Within HSE06 on r2SCAN geometries, an In atom (bonded to 5 O; 3.35 Å from the defect) at interstitial H (charge -1; as H on metal; nearest metals Zn at 1.6 Å, Zn at 1.7 Å, In at 3.3 Å, Zn at 3.4 Å and Zn at 3.4 Å) in amorphous InGaZnO4 of low density (5.24 g/cm³) (remark: such values missed their lab check, which had only other elements; a learned potential made the glass; usually not the lowest form at this charge; the sign means little, as η is near 1) is found to have a ¹¹⁵In NMR quadrupolar coupling parameter C_Q of 237 MHz.